reaction cyclo[C(CH2CH3)CH2CH2CHCH]* → EtCpH* + H* on Al/Ni-terminated NiAl(110), EtCpH: 1-ethylcyclopentadiene by RPBE//rev-vdW-DF2 (remark: not checked against measurements) -> surface reaction energy ΔE, each adsorbate in its own cell 0.17 eV